## aqueous acid attack by H3O⁺ on cluster-modeled low-k organosilicate (Si(OH)F2-CH3) with hydrolytic Si-C bond rupture, plus 3 explicit H2O, etchant conc. 1 M, proceeding associatively
ωB97M-V/SMD//B3LYP-D4 results
remark: this method missed its lab check; the change with temperature is unreliable; probably too high, as the hydronium must stay beside the bond
Gibbs free energy barrier at 80 °C (largest rise from the reactants or any preceding minimum): 202.1 kJ mol⁻¹
log10 of the reaction rate per bond in 1/s from the Eyring equation at 80 °C with 1 M etchant: -17.0
Gibbs free energy barrier at 160 °C (largest rise from the reactants or any preceding minimum): 217.6 kJ mol⁻¹
log10 of the reaction rate per bond in 1/s from the Eyring equation at 160 °C with 1 M etchant: -13.3

## wet-etch step in which aqueous HF cleaves the Si-Si bond of the SiH(GeH3)(SiH3)-SiH3 cluster representing SiGe, plus 3 explicit H2O, etchant conc. 1 M, proceeding associatively
ωB97M-V/SMD//B3LYP-D4 results
remark: this method missed its lab check; the change with temperature is unreliable
Gibbs free energy barrier at 80 °C (largest rise from the reactants or any preceding minimum): 129.5 kJ mol⁻¹
log10 of the reaction rate per bond in 1/s from the Eyring equation at 80 °C with 1 M etchant: -6.3

## the aqueous cleavage of the Ti-O bond of Ti(OH)3-OTi(OH)3 (a cluster model of TiO2) by water (helped by NH3), 3 further explicit waters, etchant at 1 mol/L, hydrolysis
ωB97M-V/SMD//B3LYP-D4 results
remark: this method missed its lab check; the change with temperature is unreliable; the metal has fewer neighbors than in many solids, so may react far more easily than its film; the metal may hold too few waters; ωB97M-V's barriers on metals are below measured ones; forms with a further bridge, which can be much lower, were left out
Gibbs free energy barrier at 80 °C (largest rise from the reactants or any preceding minimum): 47.8 kJ mol⁻¹
log10 of the reaction rate per bond in 1/s from the Eyring equation at 80 °C with 1 M etchant: 5.8

## aqueous oxidation of the Si-H bond of Si(AsH2)(SiH3)(OH)-H (a cluster model of silicon with arsenic) by H2O2, multistep oxidation in 1 M etchant with 3 extra explicit solvent waters
ωB97M-V/SMD//B3LYP-D4 results
remark: this method missed its lab check; the change with temperature is unreliable
Gibbs free energy barrier at 80 °C (largest rise from the reactants or any preceding minimum): 138.6 kJ mol⁻¹
log10 of the reaction rate per bond in 1/s from the Eyring equation at 80 °C with 1 M etchant: -7.6